Relaxed structures from a DFT study of interstitial P in ScAl7N8 (Cm)

They can include metastable forms and reference structures, such as a clean host or a free molecule. Learned potentials proposed many of the starting structures, and made any amorphous part.

A periodic cell (Al28N32PSc4, charge -1), relaxed in DD-RSH-CAM:
65
Lattice="-5.0116 6.3218 5.4805 5.0116 6.3218 -5.4805 -5.0257 6.3218 -5.484" pbc="T T T"
Al 0.041 10.979 -8.117
N -0.645 9.4 -7.378
Al -2.462 12.615 -7.388
Al -2.534 9.406 -7.327
N -0.558 12.615 -7.336
Sc 0.077 9.236 -5.475
N 2.163 9.428 -5.461
Al -4.989 9.515 -5.485
N -3.094 9.469 -5.546
Sc -4.967 12.615 -5.478
N -2.899 12.615 -5.547
Al -4.989 15.714 -5.485
N -3.094 15.761 -5.546
Al -0.818 6.293 -5.368
N 2.777 6.293 -4.937
Al -2.406 10.993 -4.697
Al -2.406 14.237 -4.697
N -0.528 11.048 -4.609
Al -2.728 7.951 -4.465
N -5.619 10.979 -4.52
N -5.619 14.25 -4.52
N -0.889 7.86 -4.363
Al 2.771 8.011 -4.39
N -5.364 8.065 -4.429
N -5.364 17.165 -4.429
N -3.059 10.95 -2.943
N -3.059 14.28 -2.943
Al -5.003 11.045 -2.753
Al 0.008 11.023 -2.816
Al -5.003 14.185 -2.753
Al -0.025 4.721 -2.734
N 1.912 4.666 -2.71
Al -0.025 7.865 -2.734
N 1.912 7.921 -2.71
N -3.115 4.688 -2.602
Al -4.971 7.929 -2.636
N -3.115 7.898 -2.602
Al -2.473 12.615 -2.276
N -5.748 12.615 -1.95
N -0.616 12.615 -2.046
N -0.607 6.293 -1.904
N -5.656 9.507 -1.898
Al -7.6 12.615 -1.935
Al -2.425 3.093 -1.836
N -0.534 3.109 -1.832
Al -2.498 6.293 -1.812
Al -7.545 9.503 -1.847
Al -2.425 9.494 -1.836
N -0.534 9.477 -1.832
P -3.661 12.614 -0.417
Al -4.988 6.293 -0.012
N -3.047 6.293 0.012
N -2.848 9.48 0.02
Sc -4.934 9.672 0.006
N -7.946 12.615 -0.014
Sc -0.18 12.615 0.003
Al -2.464 4.716 0.912
N -5.539 7.86 0.871
Al -2.464 7.87 0.912
Al -7.74 10.957 1.015
Al -2.24 10.897 1.09
N -5.901 11.048 1.117
N -3.125 4.71 2.699
Al -5.004 7.885 2.664
N -3.125 7.876 2.699

A periodic cell (Al28N32PSc4, charge +1), relaxed in DD-RSH-CAM with forces of up to 0.13 eV/Å left:
65
Lattice="-5.0116 6.3218 5.4805 5.0116 6.3218 -5.4805 -5.0257 6.3218 -5.484" pbc="T T T"
Al 0.076 11.016 -8.127
N -0.63 9.443 -7.387
Al -2.518 9.431 -7.302
Al -2.442 12.637 -7.332
N -0.533 12.636 -7.316
Sc 4.908 6.314 -5.462
Sc 0.011 9.403 -5.46
N 2.101 9.391 -5.462
Al -4.965 9.52 -5.487
N -3.061 9.476 -5.511
Sc -5.001 12.636 -5.489
N -2.932 12.637 -5.507
Al -4.961 15.755 -5.483
N -3.055 15.799 -5.504
Al -0.785 6.33 -5.421
N 2.755 6.32 -4.912
Al -2.443 11.027 -4.661
Al -2.443 14.243 -4.655
Al -2.631 7.968 -4.462
N -5.633 10.976 -4.536
N -0.568 11.121 -4.543
N -5.631 14.297 -4.536
N -0.763 7.875 -4.416
N -5.39 8.069 -4.432
N -5.391 17.205 -4.431
Al 2.794 8.096 -4.299
N -3.085 10.98 -2.884
N -3.086 14.283 -2.873
Al -5.023 11.037 -2.784
Al 0.038 11.048 -2.776
Al -5.024 14.235 -2.783
Al 0.017 4.747 -2.732
N 1.941 4.696 -2.666
Al 0.012 7.886 -2.729
N 1.937 7.936 -2.661
N -3.068 4.707 -2.632
Al -4.937 7.934 -2.645
N -3.073 7.921 -2.627
Al -2.398 12.627 -2.344
N -0.583 12.635 -1.999
N -0.595 6.315 -1.925
N -5.643 9.508 -1.907
Al -7.562 12.636 -1.94
N -5.675 12.635 -1.911
Al -2.411 3.118 -1.827
N -0.519 3.136 -1.83
Al -2.477 6.315 -1.819
Al -7.529 9.522 -1.817
Al -2.412 9.511 -1.827
N -0.519 9.496 -1.824
P -3.497 12.655 -0.404
Al -4.988 6.315 0.009
N -3.045 6.315 0.009
Sc -5.001 9.546 0.019
N -2.912 9.561 0.017
N -7.881 12.639 -0.007
Al -2.472 4.729 0.909
N -5.58 7.83 0.939
Al -2.471 7.902 0.907
Al -7.63 10.992 1.015
N -5.755 11.095 1.051
Al -2.216 10.859 1.173
N -3.093 4.727 2.709
Al -4.974 7.901 2.705
N -3.093 7.901 2.707
